Computed values

compound  symmetry  system  theory  remark  result  experiment
MnPd₂Ni  No. 123  -  PBEsol+SOC  not the ground state  magnetic moment per atom 1.25 μ_B/atom  -
Li₂MoF₆  No. 149  -  PBEsol+SOC  -  DOS within ~0.2 eV of E_F 0.828 states/eV per atom; highest spin magnetic moment among all atomic sites 1.674 Bohr magnetons; maximum on-site orbital magnetic moment (absolute value) 0.258 Bohr magnetons  -
MnNi₂Al₄  No. 166  -  HSE06  -  DOS within ~0.2 eV of E_F 0.222 states/eV per atom; near-E_F spin polarization 37.21 %; highest spin magnetic moment among all atomic sites 3.694 Bohr magnetons  -
FeCo₈  No. 139  -  PET-OMat-S (machine-learned potential)  -  C44 128.6 GPa; VRH Poisson's ratio 0.287; longitudinal acoustic velocity (polycrystalline average) 5.721 km/s; shear sound speed (polycrystalline) 3.127 km/s; Debye temperature Θ_D from the average sound velocity 467.2 K  -
ε-W₂C  -  +1.6% uniaxial strain parallel to [0001]  r2SCAN  -  computed VBM–CBM gap 0.00 eV  unstrained W2C (hexagonal): band gap 0 eV (a metal, no gap)
ordered Cs₀.₂₅Rb₀.₂₅K₀.₅SrBi  No. 107  -1.6% biaxial strain parallel to (001)  r2SCAN  doubtful  reciprocal of the direction-averaged inverse hole effective mass 1.060 m0  -
ordered Zr₀.₅Ti₁.₅B  No. 1  P1 ordering, 46% unlike pairs  HISS  -  computed VBM–CBM gap 0.00 eV  -
CuIn4MnSe8  R3m  -  PBEsol+DMFT  -  largest paramagnetic-state d-shell local moment at long times 4.189 Bohr magnetons; largest instantaneous d-shell magnetic moment 4.275 Bohr magnetons  -